Simulation summary

HISS gives interstitial oxygen near the interface between amorphous HfO2 and the underlying amorphous InGaZn4O7 (2.4 Å into the amorphous HfO2 from interface 1, bonded to 3 Hf + 1 O at charge +2, bonded to 4 Hf at charge -2, Fermi level at the VBM of amorphous InGaZn4O7, against O2 molecules) (remark: one site in one model; the defect moves or rebonds away from this site; not checked against measurements) a ΔH_f (q = +2) of -2.87 eV and a ΔH_f (q = 0) of 0.50 eV.
RPBE ΔSCF on r2SCAN+rVV10 geometries gives a surface Ni atom (bonded to H and 4 Si, and to C and B of the adsorbate; 0.2 Å above the adsorbate-free surface's top heavy atom) beside intact adsorbed BMe3 on bare NiSi(010), in the setting Pnma, whose b is the shortest axis (coverage 0.89 per nm²) (remark: its lab check passed, but had no case like this; the thin slab distorts; the surface is metastable, as it has a lower form) a nickel 2p3/2 core-electron binding energy shift (ΔCEBE) from the same level in the substrate of -0.57 eV.
LDA gives wurtzite AlN with Mg on 8.33% of the cation sites and V on 4.17% of the cation sites (stress-free, one quasi-random Al42Mg4V2N48 cell, lowest unconstrained path found for polarization reversal in 48 formula units) (remark: not checked against measurements) an energy barrier for polarization reversal of 84.9 meV per formula unit.
PBEsol (partly with r2SCAN force constants) + T-matrix and Boltzmann transport predicts that a Fe-on-In substitution in zinc indium gallium oxide ZnInGaO4 (R3m) (ordered model, charge +1, 4 unpaired electrons, no free-carrier scattering, 1e20 defects/cm³, averaged over directions) (remark: the same calculation in r2SCAN missed its lab check on dopants that give free carriers; the defect's scattering is probably a little low; leaves out scattering by the defect's spin or reorientation; the change in the bonds probably reaches beyond the atoms calculated; the real, disordered material conducts heat much less well) has a lattice thermal conductivity (T = 300 K, boundary mean free path Λ_b = 20 nm) of 4.65 W/(m K), a lattice thermal conductivity (T = 300 K, boundary mean free path Λ_b = 100 nm) of 7.49 W/(m K) and a lattice thermal conductivity (T = 300 K, boundary mean free path Λ_b = 1000 nm) of 11.9 W/(m K).
ωB97M-V/SMD//B3LYP-D4 gives the aqueous cleavage of the Si-N bond of SiF3-NHSi(OH)3 (a cluster model of silicon nitride) by water (3 further explicit waters, in pure water, associative path) (remark: this method missed its lab check; the change with temperature is unreliable; ωB97M-V's Si-N barriers are far below those from measured etch rates) an activation free energy at 80 °C (largest rise from the reactants or any earlier minimum) of 27.4 kJ/mol, a log10 of the pseudo-first-order Eyring rate constant per bond in s⁻¹ at 80 °C in pure water of 8.8, an activation free energy at 160 °C (largest rise from the reactants or any earlier minimum) of 43.0 kJ/mol and a log10 of the pseudo-first-order Eyring rate constant per bond in s⁻¹ at 160 °C in pure water of 7.8.
HSE06-D3(BJ)//r2SCAN+rVV10 with a CCSD(T) cluster correction predicts that the etch step (*Si)SiF3 + F(g) → *Si• + SiF4(g) (F• breaking the last Si-Si back bond) on (111) surface of silicon with one H atop every top-layer Si atom (1.15 nm² cell) (remark: not checked against measurements; its electronic state is in doubt) has a final-state energy before desorption, relative to the separated reactants of -3.95 eV and a product desorption energy of 0.20 eV.
HSE06 on r2SCAN geometries predicts that a Ga atom (bonded to 4 O; 2.39 Å from the defect) at an O vacancy holding one H (charge +1; as H on metal; the missing O was bonded to 2 Ga and 2 Zn; nearest metals Zn at 1.8 Å, Ga at 1.9 Å, Ga at 2.4 Å, Zn at 2.4 Å and Ga at 3.5 Å) in amorphous multicomponent oxide with In, Ga and Zn cations in a mole ratio of 1:3:6 (remark: such values missed their lab check; a learned potential made the glass; the sign means little, as η is near 1) has a ⁷¹Ga NMR quadrupolar coupling parameter C_Q of -26.8 MHz.
r2SCAN+rVV10 gives the reaction Zn* + F* + H2O(g) → Zn(OH)* + HF(g) at a top Zn atom (originally bonded to 5 F) on ZnF2(110) facet (1.65 nm² cell) (remark: not checked against measurements) a reaction energy of the ligand's uptake of 0.05 eV.